When TaN-terminated Ta₂N (1̄21̄1) covered by Co (0001) is calculated with r²SCAN+rVV10, the vertical distance across the interface is 2.01 Å.